Q: What does r²SCAN give for BaSb₂O₆ (space group P3̄1m, trigonal)?
A: The formation energy is -2.08 eV per atom.

Q: What does r2SCAN+U+rVV10 give for SnHfCo₂O₆ (space group Pna2₁, orthorhombic) (remark: the magnetic order is undecided)?
A: The maximum local magnetic moment is 2.54 μ_B, the volume magnetization μ0M is 0.00 T and the ferromagnetic stabilization energy relative to the lowest competing magnetic order is -19 meV per magnetic atom.

Q: What does DD-RSH-CAM with spin-orbit coupling give for La2O2Se (space group I4/mmm)?
A: The computed DD-RSH-CAM minimum direct gap minus fundamental gap is 0.12 eV.

Q: What does r2SCAN+rVV10 give for PdPS (space group Pbcn, orthorhombic)?
A: The formation energy is -0.51 eV per atom.

Task: estimate the HSE result for SnBi₂O₆ (space group P3̄1c, trigonal).
Answer: computed VBM–CBM gap 2.05 eV

Q: What does r²SCAN give for Sr2La2O5 (space group Cmcm)?
A: The ρ is 5.62 g/cm^3, the energy above the convex hull of competing phases is 57 meV atom⁻¹ and the cohesive energy is 6.16 eV per atom.

Q: What does r²SCAN give for Au₂PtHfSr (space group P3m1, trigonal)?
A: The formation energy is -0.88 eV per atom.

Task: estimate the HSE06 with spin-orbit coupling result for Bi₂Po₂S (space group R3̄m, rhombohedral).
Answer: energy gap Eg from HSE06 with spin-orbit interaction 0.00 eV